DFT results

[revTPSS] YSc₂In₃N₆ in C2/m, +1.5% (010) biaxial strain, out-of-plane dimension fixed: electron effective mass m* = 0.19 m_0
[WC] tetragonal BaO2 in I4/mmm, -1% uniaxial strain along [100]: electron effective mass m* = 0.54 m_0
[GGA-PBE] Ga₃AlO₆ in Cm, +3.6% axial strain in the [100] direction: electron effective mass m* = 0.27 m_0
[LAK] SrAgSF in P4/nmm: electron effective mass m* = 0.41 m_0
[GGA-PBEsol] monoclinic HfO₂, -0.5% (010) biaxial strain: electron effective mass m* = 1.21 m_0
[GGA-PBEsol] YSc₃InN₅ in Cm: electron effective mass m* = 0.37 m_0
[GGA-PBEsol] GeSiO₄ in P6₃, +1.5% axial strain in the [0001] direction: electron effective mass m* = 0.54 m_0
[GGA-PBEsol] In₂AlGaO₆ in Cm: electron effective mass m* = 0.25 m_0
[optB88-vdW] α-MoTe₂, +0.75% (0001) biaxial strain (remark: doubtful): electron effective mass m* = 0.59 m_0
[GGA-PBE] Al₃As₂Sb in I4̄m2, -0.75% axial strain in the [001] direction: electron effective mass m* = 0.11 m_0
[GLLB-SC] HfTiO₄ in P4̄m2 (remark: doubtful): electron effective mass m* = 1.59 m_0
[PW91] BaFCl in P4/nmm: electron effective mass m* = 0.57 m_0